InAlP$_{2}$ in the P-4m2 structure with 6.25% substitution of Al by Zn (6.8×10²⁰ cm⁻³), long-range-ordered alloy, regularly spaced neutral dopants, constrained to the pristine r2SCAN cell, no SO coupling by HSE06 on r2SCAN geometries (remark: this method missed its lab check) -> optical effective mass of the holes 0.633 m_e, unscreened plasma energy 1.22 eV
antipolar orthorhombic Pbca HfO$_{2}$ with a scandium cation fraction of 6.25% and a compensating oxygen-vacancy concentration of 1.56% of O sites, in-plane cell vectors of the polar phase's (111) plane scaled by +1% biaxial strain, own orientation of lowest energy, one special quasi-random Hf$_{30}$Sc$_{2}$O$_{63}$ cell by r2SCAN+rVV10 -> effective coordination number of Sc 6.3, mean bond length of Sc 2.151 Å, effective coordination number of Hf 6.8, mean bond length of Hf 2.139 Å, effective coordination number of O 3.4, mean bond length of O 2.139 Å
MgAl2O4 spinel (space group Fd-3m), Ag on Mg's site, with the pure elements as reservoirs by rev-vdW-DF2 with HSE06 band edges (remark: not checked against measurements) -> formation energy with Fermi level in mid gap 6.80 eV, most stable charge with Fermi level in mid gap -1 e
amorphous Ga-Zn oxide (Ga:Zn = 1:5), O atom (bonded to 4 Zn; 3.38 Å from the defect) at an O vacancy (charge 0; the missing O was bonded to 1 Ga and 2 Zn; nearest metals Ga at 1.5 Å, Zn at 1.5 Å, Zn at 1.8 Å, Ga at 3.1 Å and Zn at 3.2 Å) by LAK on r2SCAN geometries (remark: such values missed their lab check; a learned potential made the glass) -> quadrupole coupling C_Q of ¹⁷O -2.57 MHz
wurtzite gallium(III) nitride (space group P6$_{3}$mc, hexagonal), Fe-Ge pair (Fe$_{\mathrm{Ga}}$–Ge$_{\mathrm{Ga}}$), charge 0, spin 2, about C1 symmetry, nucleus: Ga with 4 N at 1.92 to 1.96 Å, 3.15 Å from the atom with the most spin, the lower in isotropic coupling's size of 2 such by DD-PBE0 on HSE06 geometries -> quadrupole coupling eQVzz/h of ⁶⁹Ga -8.91 MHz, net spin on the atom (in its Voronoi cell) 0.009 electrons
dissociation of adsorbed Si$_{2}$Cl$_{6}$ into adsorbed SiCl$_{2}$SiCl$_{3}$ and Cl on F-covered, Si-terminated tetragonal MoSi$_{2}$(112) (12.1 F nm⁻²), in-plane cell area 1.24 nm² by rev-vdW-DF2 (remark: this method missed its lab check on clean surfaces' barriers; the surface itself rearranges; the layer rearranges into a higher form than its reference, and a lower one may exist; may include a further rebuilding of the surface; the clean surface's value is doubtful; it binds differently on the clean surface) -> energy of the transition state less that on the clean surface, both relative to the gas 4.36 eV
Hf$_{0.5}$Zr$_{0.5}$O$_{2}$:Al (Pca2₁, 6.25% cation-site substitution, 1.56% of O sites vacant for charge balance), (001)-oriented film at +1% epitaxial strain, biaxial, one Hf$_{15}$Zr$_{15}$Al$_{2}$O$_{63}$ special quasirandom structure, uniform switching through the t-phase by HSE06 on r2SCAN+rVV10 geometries (remark: the tetragonal structure is distorted) -> computed band gap (at the transition state) 5.13 eV
amorphous In-Zn-O with In:Zn = 1:1, Zn atom (bonded to 4 O; 3.45 Å from the defect) at interstitial H (charge -1; as a hydroxyl; nearest metals In at 2.2 Å, Zn at 2.3 Å, Zn at 2.3 Å, Zn at 2.5 Å and Zn at 2.8 Å) by LAK on r2SCAN geometries (remark: such values missed their lab check; a learned potential made the glass; it may ionize in a larger cell; metals trap two of the electrons, and in HSE06 such forms are almost never as stable as charge +1) -> quadrupole coupling C_Q of ⁶⁷Zn 20.7 MHz